Computed values

HSE06 gives TiNb3CN3 in R3m a density of states within about 0.2 eV of the Fermi energy of 0.271 states/eV per atom.
r2SCAN gives neutral Ge_Ag in AgMg2BaGe in I4mm (25-atom supercell) an avg. 1NN radial relaxation around the defect (+ outward, − inward) of -0.030 angstrom and a largest displacement of a host atom of 0.091 angstrom.
BEEF-vdW predicts that Al2Co5Ti3 in P4/mmm has a net spin moment of 0.28 μB/atom.
PBEsol predicts that Hf2Fe2IrRhIn2 in P-4m2 has an average volume per atom of 15.6 Å³ per atom.